Calculated properties

strained cells' stresses (r²SCAN+rVV10) predicts that ordered CsTe<sub>0.5</sub>Se<sub>1.5</sub> (space group P2<sub>1</sub>/c) has a longitudinal modulus, as AMSET was given it of 18 GPa.

an index that was given by hand predicts that IrAl3 (space group P63/mmc) (gap: HSE06) (remark: with an index that was given by hand) has a mask's difference in best focus between two pitches of 12.1 nm, a thickness for an optical density of 3 at 193 nm of 30 nm, a contrast of the mask's dense lines of 96.4 %, a film's refractive index n at 193 nm of 5.80 and a film's extinction coefficient k at 193 nm of 3.00.

isotropic Eliashberg theory in PBEsol predicts that InNi<sub>2</sub>Sc<sub>2</sub> (space group P4/mbm) has a superconducting temperature by isotropic Eliashberg theory of 0.0 K.

DFT (r2SCAN) predicts that the (111) Cs<sub>2</sub>N<sub>2</sub>F surface (space group C2/m) has an ionization potential of 1.21 eV.

r²SCAN+U gives NiAlTeO6 (space group P42nm) a density of 5.75 g/cm³.

DFT (r2SCAN) predicts that Lu<sub>4</sub>Ba<sub>3</sub>O<sub>9</sub> (space group R3) has a lattice thermal conductivity in its best direction at 300 K by the Boltzmann equation in r2SCAN of 1.63 W/(m K).

HSE06+D3 gives SrPH (space group R3m) a calculated least direct gap of 2.46 eV, a density of 3.36 g/cm³ and an energy above competing phases of -52 meV/atom.

DFT (r2SCAN) predicts that Zr<sub>2</sub>PbO<sub>2</sub> (space group I4/mmm) (remark: the magnetic order is undecided) has a magnetic moment of 0.00 μB/atom.